Computed values

With optB88-vdW//r2SCAN+rVV10, we obtain for the reaction O-H* + TaCl5 → O-TaCl4* + HCl at a full inhibitor layer of (dimethylamino)trimethylsilane (bound by SiMe3(NMe2) + H* → SiC3H9* + C2H7N; 2.8 per nm²) on a-SiO2 with a surface OH coverage of 4.1 per nm² (lateral cell area: 1.45 nm²) (remark: not checked against measurements; one patch of a glass that a learned potential made; the slab has a lower form) a ΔE‡ relative to the separated reactants of 1.46 eV, a barrier height measured from the adsorbed state of 2.19 eV, a ΔE_TS = E_TS(with inhibitor) − E_TS(without inhibitor), best site on each surface of 1.94 eV, a ΔE_rxn (separated reactants → adsorbed products) of 0.21 eV and a reaction energy between isolated reactants and isolated products of 0.46 eV.
With r2SCAN+rVV10, we obtain for the reaction Ru(tmm)(CO)3 → Ru(tmm)(CO)2* + CO (Ru(tmm)(CO)3 = tricarbonyl(trimethylenemethane)ruthenium) at a full inhibitor layer of bis(dimethylamino)dimethylsilane (bound by SiMe2(NMe2)2 + H* → SiC4H12N* + C2H7N; 2.0 per nm²) on β-Si3N4(0001) surface with OH and NH densities of 6.0 and 6.0 nm⁻², respectively (lateral cell area: 1.50 nm²) (remark: not checked against measurements; from a constrained structure, not a true saddle; the slab has a lower form) a ΔE‡ relative to the separated reactants of 3.19 eV, a barrier height measured from the adsorbed state of 3.56 eV and a ΔE_TS = E_TS(with inhibitor) − E_TS(without inhibitor), best site on each surface of 2.05 eV.